According to MACE-MPA-0 (machine-learned potential), Mn4FeAl5 (space group P4/mmm) has a shear modulus (Hill average) of 73.40 GPa, a Young's modulus (Hill average) of 186.7 GPa, an elastic constant C11 of 230.6 GPa, an elastic constant C12 of 72.44 GPa, an elastic constant C13 of 118.1 GPa and an elastic constant C33 of 154.1 GPa.
At the HISS level, PtK2Sb2 (100) (space group Cmcm) (10.3 Å film) shows an electron affinity of 3.3 eV.
At the HISS+SOC level, ordered In0.8Ga0.2P0.8As0.2 (100) (space group I-4m2) (4.1 Å film) shows an ionization potential of 5.8 eV.
According to DFT (r2SCAN), the point defect P_O (next to 1 Fe and 3 Ti) in Ti2FeO5 (space group Cmcm) (1 in 30) has a net spin moment of the cell of 25 μB and a largest spin moment on one atom of 3.710 μB.
According to DFT (r2SCAN), Co6Ti2B (111) (space group Fm-3m) (4.2 Å film) (remark: doubtful) has a density of states within about 0.2 eV of the Fermi level of 0.834 states/eV per atom, a spin polarisation near the Fermi level of -63.55 % and a largest spin moment on one atom of 1.321 μB.
At the hybrid DFT (HSE06) level, Cu4Al7NiO16 (space group P2/m) (far pair) (remark: doubtful) shows a net spin moment of the cell of 6 μB and a largest spin moment on one atom of 0.842 μB.
At the r2SCAN+rVV10 level, a neutral H interstitial in LiTcF6 (space group Fm-3m) (32-atom cell, from the pure elements) (remark: doubtful: a missing or small moment may come from starting with too little spin, or none) shows a formation energy of 3.0 eV.
At the r2SCAN+D3(BJ) level, ZrTi2SnS8 (space group P2/m) shows a lattice constant a of 6.146 Å, a lattice constant b of 3.545 Å and a lattice constant c of 11.63 Å.
At the r2SCAN+SOC level, ordered In0.2Ga0.4Al0.4N (space group I4mm) shows a hole mass (harmonic mean over directions) of 0.492 m_e.
At the hybrid DFT (HSE06) level, GaCo2Ge2 (0001) (space group P-3m1) (18.9 Å film) shows a density of states within about 0.2 eV of the Fermi level of 0.231 states/eV per atom.
According to AM05, the point defect S_P in Ga6N3P2As (space group C222) (1 in 4) has a calculated widest gap near the Fermi level of 0.539 eV and a calculated gap between filled and empty levels of 0.000 eV.
According to hybrid DFT (HSE06), the point defect Se_S in rock-salt ScS (space group Fm-3m) (6.25% Se) has a density of states within about 0.4 eV of the Fermi level of 0.444 states/eV per atom.